Calculated properties

formula, symmetry, method, remark, mixing energy relative to CsPbBr3 and KPbBr3 in the Amm2 structure [meV atom⁻¹]
CsKPb2Br6, Amm2, DFT (PBE), doubtful: it includes the strain energy of another functional's geometry, 3.535